* (Mg, Ta)-codoped w-GaN with Mg on 33.3% and Ta on 16.7% of cation sites, stress-free, one quasi-random Ga24Mg16Ta8N48 cell: r²SCAN+rVV10 average effective coordination number of N 3.8, average bond length of N 1.982 Å
* first intermediate species in the mechanism by which OH⁻ splits the Ge–Si linkage of GeH(SiH3)F–SiH3 (a molecular cluster model of SiGe) in water, 3 further explicit waters, etchant at 1 mol/L, associative path; at this point: adduct: B3LYP-D4/C-PCM r(Ge–Si_leaving) 2.385 Å, Ge–O distance to the incoming group 1.939 Å, ∠(new bond, bond to LG) 103 degrees
* germanium at the Σ9 (114)[1-10] symmetric tilt grain boundary in bcc molybdenum, one solute atom per 0.84 nm²: DFT (r2SCAN) (remark: only its sign was checked against measurements) change in Griffith work of interfacial separation per solute atom (Rice-Wang, negative if embrittling), solute at the energetically preferred site on either fracture surface -1.20 eV, ΔW_sep (solute at its lowest-energy fracture-surface site) -0.23 J m-2
* the gas-phase dissociative ionization e⁻ + InH3(NHMe2) → InH2(NHMe2) + H⁺ + 2 e⁻: CCSD(T)//ωB97X-D3(BJ) (remark: not checked against measurements) thermochemical threshold at 0 K 16.79 eV